Formula & Space group & experiment & Method & Formation energy from the elements [eV/atom] \\
\hline
SrZnO2 & Pnma & - & r²SCAN+rVV10 & -2.4 \\
CaV2O6 & C2/m & formation enthalpy -2330 kJ/mol, or -2.683 eV/atom (298 K) & r2SCAN meta-GGA & -2.8 \\
Zn7Al22O40 & C2 & - & r2SCAN meta-GGA & -3.0 \\
KSbS3 & P21 & - & r2SCAN meta-GGA & -0.6 \\